DFT results

tetragonal AgLiTe$_4$Tl$_2$ in I$\bar{4}$2m by HSEsol => formation energy per atom -0.3 eV/atom
alpha-Li$_7$N$_4$V by r2SCAN => net spin moment 0.0 μB/atom
CsInI4 in I41/a by HSEsol => net spin moment 0.0 μB/atom
Mn2FeNbO6 in R3 by r2SCAN+U => site magnetic moment (max.) 4.18 μ_B, volume magnetization μ$_{0M}$ 0.00 T, energy advantage of parallel spin alignment over the best alternative arrangement -70 meV per magnetic atom